Computed values

BiCuOS [P4/nmm, #129], gap: HSE06, wavelength: 234, period: 100, width: 30, height: 150 by Meep, on r2SCAN+rVV10 with the gap of HSE06 => wire-grid extinction ratio at 234 nm 41.4 dB, wire-grid transmittance at 234 nm 38 %